DFT results

Task: estimate the r2SCAN result for the (114) surface of Mn4FeCo3 (space group Immm).
Answer: specific surface energy 2.30 J m-2

Experimentally, N2O4 (ionic nitrosonium nitrate, orthorhombic, Pna21) has a bulk modulus of 42.3 GPa (298 K, Vinet fit, extrapolated to zero pressure, X-ray diffraction compression).
Task: estimate the r2SCAN+rVV10 result for cubic N2O4 (space group Im-3).
Answer: B0 14 GPa